## amorphous SiBCN containing 8 atomic percent hydrogen (modeled as Si28B24N54C8H10), reaction B-N + NH3 → B-NH2 + H-N of one molecule with one B-N bond, at one 1.58 Å bond picked as typical, with the attacked B bonded to 3 N, and the leaving N to 3 B and 1 Si at angles of 103°, 106° and 136° to the bond, in the product
r2SCAN+rVV10 results
remark: the glass is a bond-switching model; other bonds change too
distance between the attacked B and the leaving N: 2.68 Å
distance from the molecule-derived N to the attacked B site: 1.52 Å
d(N_molecule–H_transferred): 2.15 Å
distance d(N–H) between the leaving and transferred atoms: 1.01 Å